Calculations on CaNi2Ge (space group Pmmn) with r²SCAN yield an atomic volume of 17.5 Å³/atom. With r2SCAN+rVV10, we obtain for C10H11ClCuN4O (space group P-1) a Cu-site V_zz of -15.1 ×10²¹ V/m², an EFG asymmetry (Cu) of 0.26, a magnitude of the Cu quadrupole coupling constant of 80.2 MHz, a highest-frequency Cu NQR line of 40.5 MHz, an O-site V_zz of 20.8 ×10²¹ V/m² and an EFG asymmetry (O) of 0.75.